First-principles data

| crystal | case | method | remark | result |
|---|---|---|---|---|
| a-InGaZnO4 (cooling rate 3 K/ps) | hydroxyl's H at interstitial H (charge -1; with two electrons trapped on metals) | HSE06 on r²SCAN geometries | such values missed their lab check, which had only other elements; a learned potential made the glass; some sites may ionize in a larger cell; some sites aren't minima in HSE06; most sites include a lasting rearrangement of the glass; most sites are probably less stable than at charge +1 | ²H C_Q magnitude (mean of 33 sites) 0.237 MHz; ²H C_Q magnitude (min. of 33 sites) 0.136 MHz; maximum magnitude of the ²H quadrupolar coupling constant C_Q over 33 sites 0.313 MHz; 1σ dispersion in the magnitude of C_Q (e²qQ/h) for ²H over 33 sites 0.050 MHz; magnitude of the ²H NQCC C_Q, 4-site average for O–H groups bound through O to 1 Ga and 1 Zn 0.217 MHz; magnitude of the ²H NQCC C_Q, 4-site average for O–H groups bound through O to 2 In and 1 Zn 0.242 MHz |
| amorphous indium gallium zinc oxide with an atomic ratio of In:Ga:Zn = 1:4:1 | hydroxyl's H at interstitial H (charge +1) | r2SCAN meta-GGA | such values missed their lab check, which had only other elements; a learned potential made the glass; some sites include a lasting rearrangement of the glass | ²H C_Q magnitude (mean of 32 sites) 0.245 MHz; ²H C_Q magnitude (min. of 32 sites) 0.143 MHz; maximum magnitude of the ²H quadrupolar coupling constant C_Q over 32 sites 0.304 MHz; 1σ dispersion in the magnitude of C_Q (e²qQ/h) for ²H over 32 sites 0.048 MHz; average absolute quadrupolar coupling constant C_Q of H-2, 7 sites with its O bonded to 2 Ga 0.249 MHz; magnitude of the ²H NQCC C_Q, 6-site average for O–H groups bound through O to 1 Ga and 1 Zn 0.249 MHz |
| amorphous oxide of Ga and Zn in the atomic ratio 5:1 | hydroxyl's H at an O vacancy holding two H (charge +2) | r2SCAN meta-GGA | such values missed their lab check, which had only other elements; a learned potential made the glass | ²H C_Q magnitude (mean of 8 sites) 0.210 MHz; ²H C_Q magnitude (min. of 8 sites) 0.075 MHz; maximum magnitude of the ²H quadrupolar coupling constant C_Q over 8 sites 0.275 MHz; 1σ dispersion in the magnitude of C_Q (e²qQ/h) for ²H over 8 sites 0.067 MHz |
| amorphous oxide of In and Zn in the atomic ratio 1:2 | H on metal at an O vacancy holding two H (charge 0) | r2SCAN meta-GGA | such values missed their lab check, which had only other elements; a learned potential made the glass; some sites include a lasting rearrangement of the glass | ²H C_Q magnitude (mean of 16 sites) 0.051 MHz; ²H C_Q magnitude (min. of 16 sites) 0.035 MHz; maximum magnitude of the ²H quadrupolar coupling constant C_Q over 16 sites 0.096 MHz; 1σ dispersion in the magnitude of C_Q (e²qQ/h) for ²H over 16 sites 0.014 MHz; average absolute quadrupolar coupling constant C_Q of H-2, 8 sites bonded to 1 In and 1 Zn 0.054 MHz; average absolute quadrupolar coupling constant C_Q of H-2, 3 sites bonded to 1 In and 2 Zn 0.048 MHz |